First-principles data

According to hybrid DFT (HSE06), a complex of In substituting for Ga and an O-site vacancy (In_Ga–V_O) in beta-Ga2O3 (space group C2/m) (charge +1, spin 1/2, on the Ga site with 4 O at a mean 1.84 Å and the O site with 3 Ga at a mean 1.91 Å, about Cs symmetry, nucleus: O with 3 Ga at 1.85 to 1.90 Å, 3.37 Å from the atom with the most spin, mean of 2 alike) (remark: this charge is never the stable one) has a ¹⁷O HFC principal value Aii (lowest in magnitude) of -14.2 MHz, an oxygen-17 hyperfine interaction tensor eigenvalue with the middle absolute value of -14.3 MHz, a ¹⁷O A-tensor eigenvalue of largest magnitude of -23.3 MHz and a core-polarisation term of the isotropic ¹⁷O HFCC of 2.02 MHz. At the hybrid DFT (HSE06) level, a complex of Mg substituting for Hf and Ti substituting for Hf (Mg_Hf–Ti_Hf) in ferroelectric orthorhombic HfO2 (charge -1, spin 1/2, about C1 symmetry, nucleus: O with 3 Hf at 2.03 to 2.22 Å, 2.58 Å from the atom with the most spin) (remark: this charge is never the stable one; the electron may be partly the host's own) shows a ¹⁷O HFC principal value Aii (lowest in magnitude) of -1.13 MHz, an oxygen-17 hyperfine interaction tensor eigenvalue with the middle absolute value of -1.36 MHz, a ¹⁷O A-tensor eigenvalue of largest magnitude of -38.2 MHz and a core-polarisation term of the isotropic ¹⁷O HFCC of 10.3 MHz. According to hybrid DFT (HSE06), C on O's site next to Hf on Zr's site in monoclinic ZrO2 (space group P21/c) (charge +1, spin 1/2, on the O site with 3 Zr at a mean 2.09 Å, about C1 symmetry, nucleus: O with 3 Zr at 2.13 to 2.29 Å and 1 Hf at 2.14 Å, 2.68 Å from the atom with the most spin) has a ¹⁷O HFC principal value Aii (lowest in magnitude) of -4.23 MHz, an oxygen-17 hyperfine interaction tensor eigenvalue with the middle absolute value of -4.39 MHz, a ¹⁷O A-tensor eigenvalue of largest magnitude of -10.3 MHz and a core-polarisation term of the isotropic ¹⁷O HFCC of 1.34 MHz. At the hybrid DFT (HSE06) level, a complex of N substituting for O and Y substituting for Zr (N_O–Y_Zr) in ZrHfO4 (space group Pc) (polar orthorhombic phase, Hf and Zr in alternate (001) planes, charge +3, spin 1/2, on the O site with 1 Hf and 2 Zr at a mean 2.11 Å, about C1 symmetry, nucleus: O with 1 N at 1.33 Å, 2 Hf at 2.24 to 2.25 Å and 1 Zr at 2.69 Å, 1.33 Å from the atom with the most spin) shows a ¹⁷O HFC principal value Aii (lowest in magnitude) of 15.0 MHz, an oxygen-17 hyperfine interaction tensor eigenvalue with the middle absolute value of 17.2 MHz, a ¹⁷O A-tensor eigenvalue of largest magnitude of -102 MHz and a core-polarisation term of the isotropic ¹⁷O HFCC of 31.2 MHz. At the hybrid DFT (HSE06) level, Ag substituting for Al (Ag_Al) in sapphire (Al2O3) (charge +1, spin 1/2, about C1 symmetry, nucleus: O with 4 Al at 1.84 to 2.01 Å, 4.22 Å from the atom with the most spin) shows a ¹⁷O HFC principal value Aii (lowest in magnitude) of -2.59 MHz, an oxygen-17 hyperfine interaction tensor eigenvalue with the middle absolute value of -2.68 MHz, a ¹⁷O A-tensor eigenvalue of largest magnitude of -12.2 MHz and a core-polarisation term of the isotropic ¹⁷O HFCC of 2.47 MHz. At the hybrid DFT (HSE06) level, a complex of C substituting for O and K in an interstitial position (C_O–K_i) in quartz (SiO2) (space group P3221) (charge +1, spin 1, about C1 symmetry, nucleus: O with 2 Si at 1.62 to 1.63 Å and 1 K at 3.21 Å, 2.74 Å from the atom with the most spin) shows a ¹⁷O HFC principal value Aii (lowest in magnitude) of -10.5 MHz, an oxygen-17 hyperfine interaction tensor eigenvalue with the middle absolute value of -11.6 MHz, a ¹⁷O A-tensor eigenvalue of largest magnitude of -16.1 MHz and a core-polarisation term of the isotropic ¹⁷O HFCC of 1.34 MHz. According to hybrid DFT (HSE06), vanadium (V, which isn't a vacancy) on Ti's site in anatase TiO2 (space group I41/amd) (charge 0, spin 1/2, about Cs symmetry, nucleus: O with 2 Ti at 1.91 to 1.97 Å and 1 V at 1.95 Å, 1.95 Å from the atom with the most spin, mean of 2 alike) has a ¹⁷O HFC principal value Aii (lowest in magnitude) of 5.03 MHz, an oxygen-17 hyperfine interaction tensor eigenvalue with the middle absolute value of -5.14 MHz, a ¹⁷O A-tensor eigenvalue of largest magnitude of 6.61 MHz and a core-polarisation term of the isotropic ¹⁷O HFCC of 0.88 MHz.